Within ωB97M-V/SMD//B3LYP-D4 with no outer waters, the aqueous conversion of [Sb(C6H4O7)(H2O)2]⁻ (roughly square pyramidal, singlet, ligand bound by 1 alcohol O and 2 carboxyl O) to [Sb(C6H5O7)(OH)(H2O)]⁻ (square pyramidal, singlet, ligand bound by 1 alcohol O and 2 carboxyl O, protonated at carboxyl O) (balanced by liquid water; ligand, in any protonation state: citrate) (remark: not checked against measurements) is found to have a ΔG° at 25 °C of -2.8 kJ mol⁻¹.
the aqueous conversion of [Cr(C2H6NO)(H2O)4]²⁺ (octahedral, quartet, ligand bound by 1 alcohol O and 1 amine N) to [Cr(C2H7NO)(OH)(H2O)3]²⁺ (octahedral, quartet, ligand bound by 1 alcohol OH and 1 amine N, protonated at coordinated alcohol O) (balanced by liquid water; ligand, in any protonation state: ethanolamine) was studied in ωB97M-V/SMD//B3LYP-D4 with 12 explicit outer waters and a learned potential's vibrations (remark: not checked against measurements; unsure by about 10 kJ/mol), where its ΔG° at 25 °C equals 17.0 kJ mol⁻¹.
the aqueous conversion of [BaF(H2O)7]⁺ (distorted dodecahedral, singlet) to [BaF(H2O)6]⁺ (pentagonal bipyramidal, singlet) (liquid water as the balancing species) was studied in PBE0-D3(BJ)/SMD//B3LYP-D4 with no outer waters (remark: not checked against measurements), where its ΔG° at 25 °C equals -8.0 kJ mol⁻¹.
the aqueous conversion of [MoO(C2H4NO2)(OH)2(H2O)] (octahedral, doublet, ligand bound by 1 amine N and 1 carboxyl O) to [MoO(C2H4NO2)(OH)2] (square pyramidal, doublet, ligand bound by 1 amine N and 1 carboxyl O) (balanced by liquid water; ligand, in any protonation state: glycinate) was studied in ωB97M-V/SMD//B3LYP-D4 with 12 explicit outer waters and a learned potential's vibrations (remark: not checked against measurements; unsure by about 10 kJ/mol), where its ΔG° at 25 °C equals 27.0 kJ mol⁻¹.
the aqueous conversion of [Co(C5H7NO4)(H2O)3] (octahedral, quartet, ligand bound by 1 amine N and 2 carboxyl O) to [Co(C5H7NO4)(H2O)4] (octahedral, quartet, ligand bound by 1 amine N and 1 carboxyl O) (balanced by liquid water; ligand, in any protonation state: L-glutamate) was studied in PBE0-D3(BJ)/SMD//B3LYP-D4 with no outer waters (remark: not checked against measurements), where its ΔG° at 25 °C equals 25.8 kJ mol⁻¹.
the aqueous conversion of [Ba(C2H4NO2)(H2O)8]⁺ (capped square antiprismatic, singlet, ligand bound by 1 carboxyl O) to [Ba(C2H4NO2)(H2O)6]⁺ (capped trigonal prismatic, singlet, ligand bound by 1 carboxyl O) (balanced by liquid water; ligand, in any protonation state: glycinate) was studied in r2SCAN-D4/SMD//B3LYP-D4 with no outer waters (remark: not checked against measurements), where its ΔG° at 25 °C equals -1.8 kJ mol⁻¹.
the aqueous conversion of [Ga(C3H4N2)3(H2O)3]³⁺ (octahedral, singlet, ligand bound by 3 ring N, protonated at ring N ×3) to [Ga(C3H4N2)3(H2O)2]³⁺ (trigonal bipyramidal, singlet, ligand bound by 3 ring N, protonated at ring N ×3) (balanced by liquid water; ligand, in any protonation state: imidazole) was studied in ωB97M-V/SMD//B3LYP-D4 with no outer waters (remark: not checked against measurements), where its ΔG° at 25 °C equals 16.9 kJ mol⁻¹.
Within PBE0-D3(BJ)/SMD//B3LYP-D4 with no outer waters, the aqueous conversion of [Sn(C3H4N2)2(H2O)3]²⁺ (roughly square pyramidal, singlet, ligand bound by 2 ring N, protonated at ring N ×2) to [Sn(C3H4N2)2(H2O)2]²⁺ (seesaw, singlet, ligand bound by 2 ring N, protonated at ring N ×2) (balanced by liquid water; ligand, in any protonation state: pyrazole) (remark: not checked against measurements) is found to have a ΔG° at 25 °C of -7.0 kJ mol⁻¹.